* β-Ga1.25Al0.75O3/β-AlGa0.75In0.25O3 heterojunction, pseudomorphic on β-Ga2O3(−201): a dielectric-dependent hybrid+SOC (remark: this method failed a lab check: barrier for holes) valence-band edge of β-Ga1.25Al0.75O3 above that of β-AlGa0.75In0.25O3 -0.0589 eV
* baddeleyite-structured ZrO2(111) covered by Sb(0001): r2SCAN+rVV10 with HSE06 band edges n-type Schottky barrier height 1.67 eV